Simulation summary

According to GFN1-xTB (tight binding), In$_{2}$GaAlN$_{4}$ (#6) (-1% strain applied along the [001] axis) has a strain-induced change in total energy of 0.479 meV/atom and an axial stress under uniaxial loading (tensile positive) of -1.028 GPa.